Calculated properties

At the CHGNet 0.3.0+D3(BJ) (machine-learned potential) level, ZrI4 (zirconium(IV) iodide) (#215) (under biaxial strain of -1% in the (001) plane) shows a strain energy per atom of 0.274 meV/atom and a mean in-plane stress σ∥ (positive = tensile) of -0.108 GPa.

At the MACE-MPA-0 (machine-learned potential) level, Sc2Ag5Al (R-3m) (-3% uniaxial strain along [11-20], other dimensions held) shows a strain energy per atom of 7.424 meV/atom and an applied uniaxial stress (σ > 0 for tension) of -4.497 GPa.